Computed values

amorphous MoO3 with 4.1 OH per nm² (a model of molybdenum's native oxide), carrying the product of O-H* + MoO2(acac)2 → O-MoO2(acac)* + Hacac, reaction MoO2(acac)* + H2 → (MoO2(acac)·H2)* (with its H-H bond parted), supercell area of 1.46 nm² / rev-vdW-DF2//r2SCAN+rVV10 (remark: not checked against measurements; from a constrained structure, not a true saddle; one patch of a glass that a learned potential made; the precursor's own reaction is doubtful) / transition-state energy relative to the adsorbed state: 1.78 eV / transition-state energy relative to the separated reactants: 1.70 eV
amorphous WO3 with 4.1 OH per nm² (a model of tungsten's native oxide), reaction O-H* + Mo(cht)(CO)3 → O-Mo(CO)3(cht·H)* (Mo(cht)(CO)3 = tricarbonyl(cycloheptatriene)molybdenum), 1.46 nm² cell / HSE06-D3(BJ)//r2SCAN+rVV10 (remark: r2SCAN+rVV10 missed its lab check on barriers; a lower path may exist; one patch of a glass that a learned potential made) / transition-state energy relative to the adsorbed state: 0.77 eV / transition-state energy relative to the separated reactants: -0.07 eV